Zr(NEtMe)4 adsorbed on Ru(0001), with a quarter layer of O in hcp hollows (2×2), coverage 0.57 per nm², intact; r2SCAN+rVV10; net charge of the adsorbed species by Bader partitioning 0.41 e; Δφ upon adsorption -1.54 eV
amorphous In-Ga-Zn-O (In:Ga:Zn = 1:2:1), O atom (bonded to 1 Ga and 2 Zn; 2.96 Å from the defect) at interstitial H (charge -1; as a hydroxyl; nearest metals Ga at 2.5 Å, Ga at 2.6 Å, Ga at 2.6 Å, In at 2.7 Å and Ga at 3.4 Å); r2SCAN (remark: not checked against measurements; a learned potential made the glass; metals trap two of the electrons, and in HSE06 such forms are almost never as stable as charge +1; includes a lasting rearrangement of the glass; without the cell's charged background, about 0.2 eV higher per unit of positive charge; with the core hole its sign may differ); initial-state O 1s core-level shift (CLS) from the mean O binding energy in the defect-free film 0.08 eV; O 1s BE shift (initial state only, same atom, defective minus pristine) 0.31 eV
0°-aligned InSe bilayer with one layer shifting laterally from AbbA BccB to AbbA CaaC registry, under a vertical pressure of 2 GPa, sites lettered from the bottom, anions in capitals; rev-vdW-DF2 (remark: not checked against measurements); unit-cell parameter frozen at the single-layer value 4.035 Å; change in the electrostatic potential step (top vacuum minus bottom vacuum) 26.9 mV; switchable 2D polarization (half the absolute change in out-of-plane dipole moment per unit area) 0.119 pC/m; 2D elastic tensor component C$_{11}$ of one layer 51.9 N/m; 2D elastic tensor component C$_{12}$ of one layer 13.9 N/m
methyl-functionalized amorphous SiO$_2$ (model of SiOCH) with 2.8 Si-CH$_3$/nm² and 1.4 OH/nm², reaction O-H* + AsH3 → O-AsH2* + H2, 1.45 nm² cell; ωB97M-V//r2SCAN+rVV10 (remark: r2SCAN+rVV10 missed its lab check on barriers; one patch of a glass that a learned potential made; the slab may have a lower form); activation barrier relative to the adsorbed state 2.87 eV; apparent activation energy relative to the separated reactants 2.48 eV